harmonic transition-state theory on optB88-vdW//rev-vdW-DF2 predicts that the elementary step AlH2Cl* + * → AlH2* + Cl* on Cu(111) (remark: the same calculation in rev-vdW-DF2 missed its lab check on barriers) has a log10 of the forward rate constant in s⁻¹ (200 °C) of 7.5, a log10 of the forward rate constant in s⁻¹ (300 °C) of 8.4, a log10 of the forward rate constant in s⁻¹ (400 °C) of 9.1, a log10 of the backward rate constant in s⁻¹ (300 °C, per site at unit coverages) of 12.1 and a log10 of the reaction probability per collision from the gas (300 °C) of 0.0.
B2GP-PLYP-D3(BJ)//ωB97X-D3(BJ) gives gaseous RuH2(CO) (name: carbonyldihydridoruthenium) (remark: not checked against measurements; a ground state's spin is unsure) an adiabatic ionization energy (the cation is rearranged) of 8.32 eV.